With PBEsol, we obtain for Zn_Ag in Zr6AuAg in No. 200 (1 out of 4) a ΔE_sub of -0.4 eV.

Calculations on Ga substituting for Hg (site 3 of 4) in CdHg2Te3 in P3m1 (1 in 12) with HSE06 yield a calculated gap between the highest occupied and lowest unoccupied levels of 0.000 eV.